{"compound": "Si₂GeO₆", "space_group": "C222", "method": "rigid-ion Morse (force field)", "remark": "doubtful: the cell and its end members may not have kept one structure", "energy of mixing from SiO2 and GeO2 in the P6222 structure [meV/atom]": 7.223}